(110)-oriented B2AsP surface in P-4m2, half a plane of B termination above AsP by r²SCAN => γ_surf 1.97 J/m²
Bi2CuSbO6 in P21/c, H(i), under the most favorable growth conditions for the defect by r2SCAN with HSE06 band edges => defect formation energy at the valence band maximum (q = +1) -0.67 eV, defect formation energy at the valence band maximum (q = -1) 3.55 eV
CuTe in P4/nmm by r2SCAN+rVV10 => ΔHf -0.07 eV/atom [experimental value: CuTe (Pmmn): formation enthalpy = -6 kcal/mol (298 K)]
La4Bi3 in I-43d, (100) surface, ending in half a plane of Bi over 2 La by r2SCAN+rVV10 => average surface stress (fxx + fyy)/2 (positive in tension) 0.3 N/m
(110)-oriented TiCuB surface in Cmcm, half a plane of Ti termination above Ti by r²SCAN => work function φ 3.57 eV
chalcopyrite ZnSiAs2 in I-42d, Nd on Zn's site by r2SCAN with HSE06 band edges (remark: 4f levels left out) => (0/+1) CTL above the VBM 1.49 eV, (0/+1) CTL below the CBM 0.28 eV, (−1/0) CTL above the VBM 1.58 eV, (−1/0) CTL below the CBM 0.19 eV
(001)-oriented TiO2-II surface in Pbcn, O termination above Ti by r²SCAN => γ_surf 1.33 J/m² [experimental value: TiO2 (rutile, P42/mnm): mean surface energy = 2.2 J/m² (calorimetry)]
LuNbO4 in P2/c, Nb(i) by r2SCAN with HSE06 band edges => unpaired electron number in the q = +5 state 0.00, unpaired electron number in the q = +4 state 1, unpaired electron number in the q = +3 state 0.00, unpaired electron number in the q = +2 state 1, unpaired electron number in the q = +1 state 0.00, unpaired electron number in the q = 0 state 1
(001)-oriented TbAl4 surface in Imma, 2 Al termination above TbAl by r²SCAN => work function φ 4.06 eV
monoclinic HfO2, Nb(Hf)–Y(Hf) pair by HSE06 => pairing energy (isolated defects minus complex) for (Nb(Hf)-Y(Hf))^{+1} formed from Nb(Hf)^{+1} + Y(Hf)^{0} 0.15 eV, pairing energy (isolated defects minus complex) for (Nb(Hf)-Y(Hf))^{0} formed from Nb(Hf)^{+1} + Y(Hf)^{-1} 0.34 eV, pairing energy (isolated defects minus complex) for (Nb(Hf)-Y(Hf))^{-1} formed from Nb(Hf)^{0} + Y(Hf)^{-1} 0.07 eV, pairing energy (isolated defects minus complex) for (Nb(Hf)-Y(Hf))^{-2} formed from Nb(Hf)^{-1} + Y(Hf)^{-1} -0.17 eV
CuMg2GaSe4 in I-42m, Mg(Ga), under the most favorable growth conditions for the defect by r2SCAN with HSE06 band edges (remark: further charges may be stable) => defect formation energy at the valence band maximum (q = 0) 0.84 eV, defect formation energy at the valence band maximum (q = -1) 1.36 eV
Ba2Rh2In3 in C2/m, (001) surface, ending in half a plane of In over Rh by r²SCAN => work function φ 3.32 eV
NdBi2O4I in P4/mmm, Sn(Bi), under the most favorable growth conditions for the defect by r2SCAN with HSE06 band edges => defect formation energy at mid-gap 1.77 eV
Ca2ZnSi3 in Fmmm, (010) surface, ending in 0.5 Ca (out of 2 Ca) over ZnSi3 by r²SCAN => work function φ 1.97 eV
rutile SnO2 in P42/mnm, Ge(i) migration, 4+ charge state by r²SCAN => [0 0 1] migration barrier 0.44 eV, upper bound to the energy barrier for migration in three dimensions 1.91 eV
(001)-oriented SrZn2AlGe surface in Imm2, Zn termination above ZnAl by r²SCAN => work function φ 3.73 eV